Computed values

When an In atom (bonded to 5 O; 3.78 Å from the defect) at an O vacancy holding one H (charge -1; as H on metal; the missing O was bonded to 4 In; nearest metals In at 1.7 Å, In at 2.4 Å, In at 2.4 Å, In at 2.8 Å and Zn at 3.4 Å) in a-InZnO (In:Zn = 5:1) is calculated with r2SCAN meta-GGA (remark: such values missed their lab check, which had only other elements; a learned potential made the glass; metals trap two of the electrons, and in HSE06 such forms are almost never as stable as charge +1), the ¹¹⁵In quadrupolar coupling constant C_Q is -328 MHz and the asymmetry parameter η of the electric field gradient tensor is 0.39.